When Tl₄Ce₃MnSe₈ in R3̄m is calculated with r2SCAN+rVV10, the electrons per atom (filled shells, Mn 3d) is 5.3, the band centre from the Fermi level (filled shells, Mn 3d) is -3.18 eV, the electrons per atom (filled shells, Se 4p) is 4.6 and the band centre from the Fermi level (filled shells, Se 4p) is -2.37 eV. We ran DFT (r2SCAN) on BaCu₃As₂ in C2/m and found that its electrons per atom (filled shells, As 4p) is 4.4 and its band centre from the Fermi level (filled shells, As 4p) is -3.11 eV. We ran DFT (r2SCAN) on PtGeTe in Pmn2₁ and found that its electrons per atom (filled shells, Te 5s) is 1.8, its band centre from the Fermi level (filled shells, Te 5s) is -12.14 eV, its electrons per atom (filled shells, Te 5p) is 4.1 and its band centre from the Fermi level (filled shells, Te 5p) is -3.90 eV. We ran DFT (r2SCAN) on K4Zn2GeSi in Amm2 and found that its electrons per atom (filled shells, Ge 4p) is 4.1, its band centre from the valence band top (filled shells, Ge 4p) is -1.33 eV, its electrons per atom (filled shells, Si 3p) is 4.1 and its band centre from the valence band top (filled shells, Si 3p) is -1.37 eV. When manganese(III) fluoride (MnF₃) in P321 is calculated with r2SCAN+U, the electrons per atom (filled shells, Mn 3d) is 4.7, the band centre from the valence band top (filled shells, Mn 3d) is -3.83 eV, the electrons per atom (filled shells, F 2p) is 5.6 and the band centre from the valence band top (filled shells, F 2p) is -3.98 eV. We ran DFT (r2SCAN) on Rb3Li2GaF9 in P-3m1 and found that its electrons per atom (filled shells, F 2p) is 5.7 and its band centre from the Fermi level (filled shells, F 2p) is -1.30 eV. When C₁₁H₁₁N₃O₇ in P1̄ is calculated with r2SCAN+rVV10, the electrons per atom (filled shells, N 2p) is 3.8 and the band centre from the valence band top (filled shells, N 2p) is -4.32 eV. We ran DFT (r2SCAN) on KCuTiSe₃ in P2₁/m and found that its electrons per atom (filled shells, K 3p) is 6.0, its band centre from the valence band top (filled shells, K 3p) is -14.48 eV, its electrons per atom (filled shells, Cu 3d) is 9.7, its band centre from the valence band top (filled shells, Cu 3d) is -2.66 eV, its electrons per atom (filled shells, Ti 3d) is 2.6 and its band centre from the valence band top (filled shells, Ti 3d) is -2.92 eV.